Task: estimate the r2SCAN ΔSCF result for an O atom (of a hydroxyl; neighbours Ga at 1.94 Å (which has 4 O), Zn at 2.04 Å (4 O), Zn at 2.10 Å (4 O); H at 0.983 Å; 0.98 Å from the defect) at interstitial H (charge -1; as a hydroxyl; nearest metals Ga at 2.3 Å, Zn at 2.4 Å, Zn at 2.6 Å, Zn at 2.7 Å and Zn at 3.0 Å) in a-GaZnO (Ga:Zn = 1:2) (remark: a learned potential made the glass; metals trap two of the electrons, and in HSE06 such forms are almost never as stable as charge +1; includes a lasting rearrangement of the glass; without the cell's charged background, about 0.2 eV higher per unit of positive charge).
Answer: core-level O 1s binding-energy shift (relative to its element's mean in the defect-free film) 2.36 eV

Q: What does r2SCAN give for Al2Pt (space group No. 225) (fluorite-type structure, under a constant hydrostatic tension of 2 GPa, in tension along [111], other stresses relaxed, stress and strain counted from the hydrostatic state) (remark: past the first instability in r2SCAN)?
A: The transverse strain (perpendicular to the load and to [1-10], at 17.5% tensile strain) is -5.8 %, the transverse strain (perpendicular to the load and to [1-10], at 20% tensile strain) is -6.5 %, the transverse strain (perpendicular to the load and to [1-10], at 22.5% tensile strain) is -7.2 %, the transverse strain (perpendicular to the load and to [1-10], at 25% tensile strain) is -7.6 %, the transverse strain (perpendicular to the load and to [1-10], at 27.5% tensile strain) is -8.0 % and the transverse strain (perpendicular to the load and to [1-10], at 30% tensile strain) is -8.2 %.

Task: estimate the optB88-vdW//rev-vdW-DF2 result for the reaction Ni(CH2CHCH2)(Cp)* → Ni(Cp)* + CH2CHCH2* on Si-terminated NiSi2(111) precovered with 15.6 Ni per nm² (1.15 nm² cell) (remark: this method puts whole depositions too far uphill).
Answer: reaction energy (each species adsorbed separately) -0.42 eV

Q: What does HISS give for Cu_La in hexagonal La2O3 (space group No. 164) (net spin 1 μB at charge -1 and 0 μB at charge -2) (remark: it has rearranged away from the named sites; one vibration describes it poorly; such barriers missed their lab check, and real ones can be far lower)?
A: The classical capture barrier from the configuration-coordinate curves (electron capture at charge -1) is 0.09 eV and the Marcus capture barrier (electron capture at charge -1) is 0.10 eV.

Task: estimate the ωB97X-D3(BJ) result for the reactant complex (RC) for HfI4 + (CH3)3CNH2 → Hf((CH3)3CNH)I3 + HI (protolysis, gas phase) (singlet).
Answer: Hf-I distance (bond that the reaction breaks) 2.73 Å, Hf-I Mayer bond order (bond that the reaction breaks) 1.06, H-N distance (bond that the reaction breaks) 1.02 Å, H-N Mayer bond order (bond that the reaction breaks) 0.94, Hf-N distance (bond that the reaction forms) 2.39 Å and Hf-N Mayer bond order (bond that the reaction forms) 0.42

Task: estimate the r2SCAN+rVV10 result for Ti_i in 1T-HfS2 (remark: a lower state may be missing; the spin is unsure; the guest may have taken a host atom's site).
Answer: unpaired electrons (charge +4) 0.0

Q: What does harmonic transition-state theory on RPBE//rev-vdW-DF2 give for the H2O* + F* → HF* + OH* step on the (101) facet of θ-phase CuAl2 with Al/Cu termination (remark: a lower minimum lies just before the saddle)?
A: The log10 of the forward rate constant in s⁻¹ (200 °C, per site at unit coverages) is 7.0, the log10 of the forward rate constant in s⁻¹ (300 °C, per site at unit coverages) is 8.2 and the log10 of the forward rate constant in s⁻¹ (400 °C, per site at unit coverages) is 9.1.

Q: What does ωB97M-V/SMD//B3LYP-D4 give for the third transition state in the aqueous cleavage of the Sn-N bond of SnF3-NHSn(OH)3 (a cluster model of the oxidised surface of a nitride of Sn) by HF2⁻ (3 further explicit waters, etchant at 1 mol/L, a path on which the metal first binds the new group; at this point: Sn-O forms, Sn-N breaks and H transfer)?
A: The Sn-N Wiberg bond order (bond to the leaving group) is 0.12, the intrinsic atomic orbital charge on the central Sn is 2.10 e, the intrinsic atomic orbital charge on the leaving N is -0.98 e and the Sn-O Wiberg bond order (forming bond) is 0.37.

Task: estimate the r2SCAN+rVV10 result for an α-In2Se3-type monolayer of AlGaSe2Te (Se-Al-Te-Ga-Se from the bottom) (the polar form is the one with its fourfold metal below, in a form with sixfold metals and the middle anion off-centre, on its own relaxed lattice) (remark: not checked against measurements; rough, as the gap is nearly or fully closed; the gap closes away from the polar form, so it's sensitive to the k-mesh; the polar form is unstable).
Answer: energy relative to the polar form -137.24 meV per 5-atom cell

Task: estimate the TASK on r2SCAN+rVV10 geometries result for hexagonal MoS2 (2H, P63/mmc) with 6.25% Sb occupancy of the S site (2.3×10²¹ Sb atoms/cm³) (bulk layered crystal, periodic array of neutral dopants, at the undoped r2SCAN+rVV10 lattice, no spin-orbit coupling) (remark: not checked against measurements; the band edge that is followed isn't the host's outermost in this method; its carriers are neither clearly free nor bound).
Answer: calculated change in the band gap on doping (between the host-like band edges) -0.210 eV

Task: estimate the rev-vdW-DF2 result for BOC(CF3)(CHC(CF3)(O))(ads) on Ir(100) (remark: this method missed its lab check).
Answer: formation energy (against BH3(g), H2O(g), CH4(g), HF(g) and H2(g)) 5.41 eV

Q: What does r2SCAN+rVV10 give for a surface O atom (bonded to Mo of the adsorbate; 0.6 Å above the adsorbate-free surface's top heavy atom) beside intact adsorbed MoF6 on ZnO(0001) (wurtzite, hydroxylated, 5.6 bridging OH/nm²) (coverage 0.92 per nm²) (remark: the slab has an unscreened polarization field; partly dissociated, with a bond stretched by over 18%; a bond of the surface opens)?
A: The bond length O-Mo (to the adsorbate) is 1.71 Å.

Q: What does r2SCAN+rVV10 give for the reaction Si-O + H2 → Si-H + H-O of one molecule with one Si-O bond in SiOₓ (amorphous, x = 1.5, cell formula Si44O66) (at one 1.65 Å bond picked for a low product, with the attacked Si bonded to 2 O and 2 Si, and the leaving O to 2 Si at an angle of 153° to the bond, with the molecule beside it, before it reacts) (remark: the glass is a bond-switching model)?
A: The distance from the attacked Si to the leaving O is 1.65 Å, the distance from the attacked Si to the molecule's attacking H is 2.86 Å, the distance from the molecule's attacking H to the transferred H is 0.75 Å and the distance from the leaving O to the transferred H is 2.90 Å.

Task: estimate the PBEsol on HSE06 geometries result for S on Ge's site next to interstitial O in diamond-cubic Ge (space group Fd-3m) (at the measured lattice, charge +1, spin 1/2, about C1 symmetry, nucleus: Ge with 4 Ge at 2.44 to 2.45 Å, 3.94 Å from the atom with the most spin).
Answer: net spin on the atom (in its Voronoi cell) 0.025 electrons

Q: What does r2SCAN+rVV10 give for polar orthorhombic HfO2 (space group 29) with a cation-site Ce fraction of 12.5% ((111) film at -2% biaxial strain, one quasi-random Hf28Ce4O64 cell, uniform polarization reversal with the polar and spacer layers swapping roles)?
A: The volume per cation site (at the transition state) is 34.00 Å³ and the calculated band gap (at the transition state) is 2.53 eV.

Q: What does DD-PBE0 on HSE06 geometries give for Ru_Ti in tetragonal TiSrO3 (space group No. 140) (charge -1, spin 1/2, about C4h symmetry, nucleus: O with 1 Ti at 1.84 Å, 1 Ru at 2.03 Å and 4 Sr at 2.75 to 2.78 Å, 2.03 Å from the atom with the most spin, mean of 2 alike) (remark: some of the distortion may be the host's own)?
A: The isotropic ¹⁷O hyperfine coupling a is 0.38 MHz, the axial ¹⁷O hyperfine coupling b (A∥ = a + 2b) is 0.68 MHz, the quadrupole coupling eQVzz/h of ¹⁷O is -2.76 MHz and the net spin on the atom (in its Voronoi cell) is -0.001 electrons.

Q: What does PBEsol give for a single fluorine atom on the (100) face of silver (remark: not checked against measurements)?
A: The adsorption energy from the free atom (negative if bound) is -3.981 eV.

Task: estimate the HSE06 result for near-interfacial V_O in an amorphous La2O3/SiO2 bilayer, both layers amorphous (0.1 Å into the amorphous SiO2 from interface 2, at a site bonded to 2 La + 1 Si) (remark: one site in one model; a nearby site is lower; a lower state of another sort isn't counted; includes a wider rearrangement of the stack; not converged with the cell's size; this method missed its lab check).
Answer: effective correlation energy U (charge +1) -1.06 eV

Task: estimate the r2SCAN+rVV10 on rev-vdW-DF2 geometries result for an ordered monolayer of the sulfonic acid C8H18O3S (R-SO3H → RSO3* + ½ H2, R = octyl) on bare RuAl(110) (3.19 molecules per nm², 2 per cell) (remark: this kind of calculation missed its lab check; r2SCAN+rVV10's magnetism here may be an artefact; such changes were mostly too negative).
Answer: change in work function on coating -2.17 eV

Task: estimate the HSE06 (partly with r2SCAN force constants) + T-matrix result for interstitial Al in BN (space group F-43m) (charge +3) (remark: not checked against measurements; the defect's scattering is probably a little low; a charged defect's resonance can depend on the cell's size).
Answer: lowest resonant phonon-scattering frequency (sharp or broad, from the scattering phase shifts) 11 THz

Q: What does PBEsol give for Gd–Si co-doped polar o-phase Hf0.5Zr0.5O2 (Pca2_1) with Gd on 12.5% and Si on 6.25% of cation sites, compensated by vacancies on 3.12% of O sites (stress-free, one quasi-random Hf13Zr13Gd4Si2O62 cell, single domain, axis 1 the long one and 3 along the polarization as counted from fluorite) (remark: not checked against measurements; a more distorted form of the stress-free polar phase is lower)?
A: The elastic constant C11 is 302 GPa, the elastic constant C22 is 344 GPa, the elastic constant C33 is 331 GPa, the elastic constant C23 is 115 GPa, the elastic constant C13 is 100 GPa and the elastic constant C12 is 120 GPa.

Q: What does ωB97M(2) with measured sublimation enthalpies and rev-vdW-DF2's formation energy of the solid give for the reaction Sc(Me-amd)Cp2(g) + 3/2 SiH3N(CH3)2(g) → ScSi(s) + 27/4 C2H4(g) + 7/2 HCN(g) + 1/2 SiH4(g) (Me-amd: N,N'-dimethylacetamidinate) (remark: the same calculation in ωB97M-V missed its lab check)?
A: The reaction enthalpy at 298 K is 9.04 eV.

Q: What does r2SCAN give for an O atom (bonded to 1 Ga and 2 Zn; 3.11 Å from the defect) at an O vacancy (charge +2; the missing O was bonded to 2 Ga and 1 Zn; nearest metals Ga at 1.7 Å, Ga at 2.0 Å, Zn at 2.3 Å, Ga at 2.6 Å and Ga at 2.7 Å) in a-GaZnO (Ga:Zn = 1:1) (remark: such values missed their lab check; a learned potential made the glass)?
A: The quadrupole coupling C_Q of ¹⁷O is 4.72 MHz and the field-gradient asymmetry η is 0.56.

Q: What does binary-encounter-Bethe (BEB) theory on Hartree-Fock orbitals with an ωB97M-V threshold give for gaseous AlH2(SiH3) (name: dihydrido(silyl)aluminium) (remark: this method missed its lab check)?
A: The peak total electron-impact ionization cross section is 8.79 Å².

Task: estimate the HSE06 on r2SCAN geometries result for an O atom (bonded to 3 Ga at 1.81 to 2.05 Å) in amorphous phase of In-Ga-Zn-O with 1:4:1 cation stoichiometry (defect-free, quenched sample 6) (remark: such values missed their lab check; a learned potential made the glass).
Answer: quadrupole coupling C_Q of ¹⁷O 5.75 MHz

Q: What does r2SCAN give for an O atom (bonded to 2 In; to 3 In without the defect; 3.02 Å from the defect) at interstitial H (charge -1; as a hydroxyl; nearest metals Ga at 2.5 Å, In at 2.5 Å, In at 2.9 Å, In at 2.9 Å and Ga at 2.9 Å) in amorphous In-Ga oxide (In:Ga = 2:1) (remark: such values missed their lab check; a learned potential made the glass; metals trap two of the electrons, and in HSE06 such forms are almost never as stable as charge +1; includes a lasting rearrangement of the glass)?
A: The quadrupole coupling C_Q of ¹⁷O is 4.10 MHz and the field-gradient asymmetry η is 0.86.

Q: What does HSE06 on r2SCAN geometries give for an H atom (of a hydroxyl; nearest O at 0.986 and 1.68 Å; its O has Zn at 2.18 Å (which has 5 O), In at 2.24 Å (5 O), In at 2.25 Å (5 O)) at interstitial H (charge +1; as a hydroxyl; nearest metals Zn at 2.3 Å, Zn at 2.3 Å, Zn at 2.6 Å, In at 2.6 Å and In at 2.8 Å) in a-InZnO (In:Zn = 1:1) (remark: such values missed their lab check, which had only other elements; a learned potential made the glass)?
A: The quadrupole coupling C_Q of ²H is 0.224 MHz and the field-gradient asymmetry η is 0.03.

Task: estimate the r2SCAN+rVV10 result for a Ru atom (in ORu; bonded to O, and to 2 Ta of the surface) of reacted RuO4 (split into ORu (on Ta) and 3 × O (on Ta)) on clean Ta(110) surface (coverage 0.81 per nm²) (remark: other products may be lower).
Answer: bond length Ru-O 1.97 Å, shortest bond length Ru-Ta (to the surface) 2.36 Å, longest bond length Ru-Ta (to the surface) 2.52 Å and height above the adsorbate-free surface's top heavy atom 1.7 Å

Task: estimate the HSE06 result for W_Ga in ZnGaInO4 (space group No. 10) (Ga and Zn ordered in rows, charge +1, spin 1, about Cs symmetry, nucleus: W with 5 O at 1.88 to 2.14 Å, part of the defect and with the most spin) (remark: transition-metal guests' couplings missed their lab check; much of the isotropic part may be the PAW potential's error; the PAW potential made test molecules' isotropic parts too large; the orbital term is left out, and may be large; the isotropic part lacks core polarization; in a test radical the isotropic part was over 25% off the all-electron value).
Answer: principal ¹⁸³W hyperfine value (smallest in size) -126 MHz, principal ¹⁸³W hyperfine value (middle in size) -171 MHz and principal ¹⁸³W hyperfine value (largest in size) -177 MHz

Q: What does r2SCAN give for an extra Ta atom in amorphous Ni60Nb40 (relaxed from the largest voids, mean over sites) (remark: a learned potential made the glass)?
A: The Bader charge of Ta (at rest) is 0.72 e, the Bader volume of Ta (at rest) is 15.1 Å³, the magnetic moment of Ta (at rest) is 0 μB and the distance from Ta to its nearest atom (at rest) is 2.43 Å.

Task: estimate the r2SCAN+rVV10 result for bare ZrN(100) following chlorine adsorption, 14.3 × 10¹⁴ cm⁻² Cl added (0.84 nm² cell) (remark: a rebuilt layer, which a real surface needn't reach; from a provisional projection; its electronic state is in doubt; the slab may be too thin; this coverage is unstable against its neighbours, or a lower structure was missed).
Answer: mean ICOHP of the intact back bonds to N before the modification (surface Zr bonded to 2 Cl of the added atoms) -3.69 eV and mean ICOHP of the intact back bonds to N after the modification (surface Zr bonded to 2 Cl of the added atoms) -3.51 eV

Task: estimate the LAK on r2SCAN geometries result for an O atom (bonded to 2 In and 2 Zn; 3.61 Å from the defect) at an O vacancy holding two H (charge +2; as one H on metal and a hydroxyl; the missing O was bonded to 2 In and 2 Zn; nearest metals In at 2.1 Å, Zn at 2.1 Å, Zn at 2.4 Å, In at 2.8 Å and Zn at 3.0 Å) in a-InZnO (In:Zn = 1:2) (remark: such values missed their lab check; a learned potential made the glass).
Answer: quadrupole coupling C_Q of ¹⁷O -2.13 MHz